Simulation summary

CdZnSe2 (space group P-4m2), at 300 K / r2SCAN+rVV10 / lattice thermal conductivity (a) 6.9 W/(m K) / lattice thermal conductivity (b) 6.9 W/(m K) / lattice thermal conductivity (c) 6.0 W/(m K)
CsYZnSe<sub>3</sub> (space group Cmcm, orthorhombic) / r2SCAN+rVV10 (remark: without LO-TO splitting) / highest zone-center phonon 240 cm-1
C<sub>7</sub>H<sub>5</sub>KO<sub>5</sub>S (space group P-1, triclinic) / r2SCAN+rVV10 and r2SCAN / electron Frohlich coupling 5.96 / hole Frohlich coupling 7.51 / mean longitudinal polar phonon 37 meV
Li2TaO3 (space group C2/m), electrons / HSE06+SOC / highest power factor over relaxation time (300 K) 12 ×10¹⁰ W/(m K² s) / highest power factor over relaxation time (600 K) 23 ×10¹⁰ W/(m K² s) / highest power factor over relaxation time (900 K) 30 ×10¹⁰ W/(m K² s)